cubic Mn$_{7}$Ge (space group Fm$\bar{3}$m)
functional: LDA (VWN)
average DOS within approximately ±0.2 eV of the Fermi level: 1.896 states/eV per atom
electron spin polarization in an energy window around E$_{F}$: 4.12 %
max. atomic spin moment m$_{s}$: 3.022 μB